crystal & space group & system & method & remark & result \\
\hline
Cd$_{3}$BN$_{3}$ & No. 123 & +1% [100] uniaxial strain & SevenNet-l3i5 (machine-learned potential) & - & E$_{strain}$ 0.469 meV per atom; uniaxial tensile stress (negative in compression) 1.078 GPa \\
WMo & No. 65 & (010)-plane biaxial strain: +1.5% & CHGNet 0.3.0 (machine-learned potential) & - & E$_{strain}$ 6.686 meV per atom; avg. in-plane stress (+ = tension) 4.335 GPa \\
TiRuIrAl & No. 99 & +3% [001] uniaxial strain, lateral dimensions fixed & r²SCAN & doubtful & E$_{strain}$ 15.70 meV per atom \\
MgZnO$_{2}$ & No. 6 & -2.25% biaxial (001) strain at constant perpendicular cell length & MACE-MPA-0+D3(BJ) (machine-learned potential) & - & E$_{strain}$ 11.58 meV per atom; avg. in-plane stress (+ = tension) -7.189 GPa \\
Zn2SeTe & R3m & +2% uniaxial strain along [0001] & CHGNet 0.3.0 (machine-learned potential) & - & E$_{strain}$ 1.004 meV per atom; uniaxial tensile stress (negative in compression) 0.626 GPa \\
zirconium titanate & No. 119 & (001)-plane biaxial strain: +2% & PET-OMat-S (machine-learned potential) & - & E$_{strain}$ 8.405 meV per atom; avg. in-plane stress (+ = tension) 5.122 GPa \\
SnGeSi$_{2}$O$_{8}$ & No. 44 & +1% [010] uniaxial strain & PET-MAD-S 1.6 (machine-learned potential) & - & E$_{strain}$ 1.237 meV per atom; uniaxial tensile stress (negative in compression) 4.218 GPa \\
Ti$_{2}$CN & No. 25 & (100)-plane biaxial strain: -1.2% & GFN1-xTB (tight binding) & - & E$_{strain}$ 4.380 meV per atom; avg. in-plane stress (+ = tension) -5.992 GPa \\
Ba2YCu3O8 & P4/mmm & -2% biaxial strain in the (001) plane & r²SCAN & doubtful & E$_{strain}$ 11.33 meV per atom \\
NbBiTe₄ & #74 & (010) plane strained biaxially by -1% & PET-OMAD-S (machine-learned potential) & - & E$_{strain}$ 0.420 meV per atom; avg. in-plane stress (+ = tension) -0.164 GPa \\
iron diboride & No. 191 & -2.4% [0001] uniaxial strain & GGA-PBEsol & doubtful & E$_{strain}$ 2.418 meV per atom \\
Cd$_{5}$HgS$_{6}$ & No. 156 & under +2.25% shear between [0001] and [11$\bar{2}$0] & Stillinger-Weber (force field) & - & E$_{strain}$ 1.384 meV per atom; shear stress σ$_{s}$ 0.799 GPa \\
LuZn3PAs2 & P-6m2 & -0.5% uniaxial strain along [0001] & LDA & - & E$_{strain}$ 0.369 meV per atom; uniaxial tensile stress (negative in compression) -0.910 GPa \\
Mn$_{3}$FeP$_{4}$ & No. 6 & (010)-plane biaxial strain: +0.75% & MACE-MPA-0 (machine-learned potential) & - & E$_{strain}$ 1.795 meV per atom; avg. in-plane stress (+ = tension) 3.377 GPa \\
Al$_{2}$TaNbO$_{8}$ & No. 8 & +2.4% biaxial (010) strain at constant perpendicular cell length & SevenNet-l3i5 (machine-learned potential) & - & E$_{strain}$ 17.05 meV per atom; avg. in-plane stress (+ = tension) 8.789 GPa \\
AgCu$_{7}$O$_{4}$ & No. 12 & +4.5% biaxial (001) strain at constant perpendicular cell length & GGA-PBEsol & - & E$_{strain}$ 32.58 meV per atom; avg. in-plane stress (+ = tension) 8.069 GPa \\